Calculated properties

RPBE on r²SCAN geometries run on TaC (No. 225), Sn diffusion via vacancies, substitutional on the Ta site, paired with V_Ta (remark: not checked against measurements) finished: solute-vacancy binding energy (positive if they attract) = 0.11 eV
DFT (r2SCAN) run on WC (P-6m2), Sn migration by the vacancy mechanism, on C's site, paired with a vacancy of C (remark: not checked against measurements) finished: solute-vacancy binding energy (positive if they attract) = 0.45 eV